{"formula": "W vacancy near the interface of h-BN on monolayer WSe₂", "case": "depth 3.2 Å in the WSe₂ monolayer from interface 2, 6 Se neighbours", "xc": "HSE06+D3(BJ)", "remark": "one site in one model; includes a wider rearrangement of the stack; the carrier is trapped on other atoms nearby; not converged with the cell's size; this method missed its lab check", "transition level above valence band of h-BN (-1/-2) [eV]": 2.75, "transition level below conduction band of h-BN (-1/-2) [eV]": 2.78}